Within PBE, SrCeO3 [P3m1] (+0.8% biaxial strain in the (0001) plane) is found to have a lowest q = 0 optical phonon frequency ν_opt (minus sign if imaginary) of 106.4 cm⁻¹, a direction-averaged optical dielectric constant of 5.763 and a static refractive index n(0) averaged over directions of 2.401.
HfTe2 [P-3m1] (-2% biaxial strain in the (0001) plane) was studied in PBE+D3(BJ), where its lowest q = 0 optical phonon frequency ν_opt (minus sign if imaginary) equals 103.6 cm⁻¹.
NbTa₂SbO₁₀ [#38] was studied in PET-MAD-S 1.6 (machine-learned potential), where its lowest q = 0 optical phonon frequency ν_opt (minus sign if imaginary) equals 50.34 cm⁻¹.
Within PBEsol, HfSiC2 [P63mc] is found to have a lowest q = 0 optical phonon frequency ν_opt (minus sign if imaginary) of 45.51 cm⁻¹.
MnAuRb₂Cl₆ [#164] was studied in MACE-MPA-0 (machine-learned potential), where its lowest q = 0 optical phonon frequency ν_opt (minus sign if imaginary) equals -79.03 cm⁻¹.
MoHfC₂ [#123] (on the lattice of TaMoC2) was studied in MACE-MPA-0 (machine-learned potential), where its lowest q = 0 optical phonon frequency ν_opt (minus sign if imaginary) equals 139.8 cm⁻¹.
Within PBE, KNaGeF6 [F-43m] (remark: doubtful) is found to have a lowest q = 0 optical phonon frequency ν_opt (minus sign if imaginary) of 16.12 cm⁻¹.
Within PBEsol, Mg2SSe [R-3m] (-2.4% biaxial strain in the (11-20) plane) is found to have a lowest q = 0 optical phonon frequency ν_opt (minus sign if imaginary) of 140.6 cm⁻¹.
Within PBE, InAlO3 [R3c] is found to have a lowest q = 0 optical phonon frequency ν_opt (minus sign if imaginary) of 140.6 cm⁻¹.
Within PBE+D3(BJ), 2H-WSSe [#186] is found to have a lowest q = 0 optical phonon frequency ν_opt (minus sign if imaginary) of 28.58 cm⁻¹, a direction-averaged optical dielectric constant of 12.45 and a static refractive index n(0) averaged over directions of 3.528.
In experiments on TiO2 (phase not stated), the refractive index is 2.58. In experiments on TiO2 (rutile, P42/mnm), the electronic permittivity is 7.37 (weighted mean over directions) and the size of the birefringence is 0.287 (mean value). Within PBE, TiO₂ [#155] is found to have a lowest q = 0 optical phonon frequency ν_opt (minus sign if imaginary) of 58.93 cm⁻¹, a direction-averaged optical dielectric constant of 3.066, a static refractive index n(0) averaged over directions of 1.751 and a birefringence (ne − no) of 0.088.
Within PBEsol, SbGa₂PAs₂ [#44] is found to have a lowest q = 0 optical phonon frequency ν_opt (minus sign if imaginary) of 33.23 cm⁻¹.